Calculated properties

## CrNi4Au3 [I4/mmm]
r2SCAN meta-GGA results
average DOS within approximately ±0.2 eV of the Fermi level: 1.030 states/eV per atom
spin polarization near EF: -21.73 %
largest on-site spin moment: 3.368 Bohr magnetons

## zinc thiogallate [P3̄m1, No. 164]
MGGAC results
directional harmonic mean hole mass ⟨1/mh*⟩⁻¹: 0.598 m_e

## Hf₄Cr₃ [I4/mmm, No. 139]
optPBE-vdW results
average DOS within approximately ±0.2 eV of the Fermi level: 1.255 states/eV per atom
spin polarization near EF: -6.48 %
largest on-site spin moment: 2.129 Bohr magnetons

## Sc4Co2Sn5 [C2/m]
HSE12s results
average DOS within approximately ±0.4 eV of the Fermi level: 0.401 states/eV per atom

## NaNCO [R3m], +2.4% biaxial strain in the (0001) plane
HSE06 hybrid DFT results
calculated electronic band gap: 5.82 eV

## InGaAs2 [Cmmm]
DFT (PBEsol) results
volume: 20.1 Å³ per atom

## Pb₂H₃Br [P3̄m1, No. 164]
DFT-LDA results
reflectivity R(λ = 589 nm): 38.63 %
n at 589 nm: 3.543
k (589 nm): 1.567
n at 193 nm: 0.803
k (193 nm): 1.913

## beta-oxygen (O), -1% biaxial strain parallel to (0001)
r2SCAN+D3(BJ) results
average electron effective mass: 2.76 m_e

## ZnCu₂Pd₆ [Fmmm, No. 69]
HSE12s results
volume: 14.2 Å³ per atom

## ScYNa₂Te₄ [P2/m, No. 10]
mBEEF results
volume: 30.5 Å³ per atom

## Zn₅Pb₂S₇ [R3m, No. 160]
r2SCAN+rVV10 results
calculated electronic band gap: 0.34 eV

## Cs₂H₂SSe [P1̄, No. 2], P1̄ chemical order, 100% hetero-pairs
r2SCAN meta-GGA results
average electron effective mass: 0.40 m_e